Computed values

CaMgTi2O6 (calcium magnesium titanium oxide) (Pmn21) by BEEF-vdW (remark: doubtful: the cell and its end members may not have kept one structure) => energy of mixing from CaTiO3 and MgTiO3 in the Pnma structure 19.98 meV/atom